Simulation summary

C12H14CdCl2N2 (space group P21/c, #14) by r2SCAN+rVV10 → mean Bader basin volume (N) 13.6 Å³, mean Bader basin volume (H) 6.3 Å³, mean Bader basin volume (Cd) 15.7 Å³, mean Bader basin volume (C) 10.1 Å³, mean Bader basin volume (Cl) 31.3 Å³
Fe4HfAs2 (space group P42/mnm, #136) by r2SCAN meta-GGA → field gradient Vzz (Hf) 5.50 ×10²¹ V/m², field gradient's asymmetry (Hf) 0.74, quadrupole coupling size (Hf) 449 MHz, highest NQR line (Hf) 90.5 MHz, field gradient Vzz (Fe) 2.52 ×10²¹ V/m², field gradient's asymmetry (Fe) 0.94
MgHgNiF6 (space group P-31c) by r2SCAN+U → hole mass (in the ab plane) 11 m_e, hole mass (along c) 5.3 m_e
GaZn2AgSe4 (space group Pm, #6) by r2SCAN meta-GGA → mean Bader basin volume (Ag) 22.8 Å³, mean Bader basin volume (Zn) 15.0 Å³, mean Bader basin volume (Ga) 15.3 Å³, mean Bader basin volume (Se) 31.0 Å³
K2CuAuCl6 (space group I4/mmm) by r2SCAN+rVV10 → nearest neighbours (Cu–Cl) 2.20 Å, nearest neighbours (Au–Cl) 2.36 Å, nearest neighbours (K–Cl) 3.49 Å
ordered Hf0.5Zr4.5In (space group P4/mmm, #123) by r2SCAN meta-GGA → interband ε2 (3 eV) 14, interband ε2 (5 eV) 7.2
Hf4C2BiAs (space group P-6m2) by r2SCAN meta-GGA → bulk modulus 151 GPa
Pt4Pd3Mg2 (space group C2/m, #12) by r2SCAN meta-GGA → interband ε2 (3 eV) 13, interband ε2 (5 eV) 4.8
CaNaAs (space group Pnma, #62) by r2SCAN meta-GGA → distance to the next valence band 0.00 eV
BiAl2Te4 (space group P4/nnc) by r2SCAN+rVV10 → energy of formation -0.5 eV/atom
BaRh2Sn (space group Pmmn) by r2SCAN meta-GGA → calculated band gap 0.0 eV
TcTl3F7 (space group Cm, #8) by HSE06 hybrid DFT → calculated band gap 3.9 eV